{"compound": "Cd3ZnO4", "space_group": "Pm-3m", "method": "DFT (LDA)", "remark": "doubtful", "average DOS within approximately ±0.2 eV of the Fermi level [states/eV per atom]": 0.049}
{"compound": "Ga₄PN₃", "space_group": "P-43m, #215", "system": "(111) biaxial strain, ε_∥ = +2%, ε_⊥ = 0", "method": "DFT (PBEsol)", "energy relative to the unstrained structure [meV/atom]": 11.22, "mean in-plane normal stress in the tension-positive convention [GPa]": 6.613}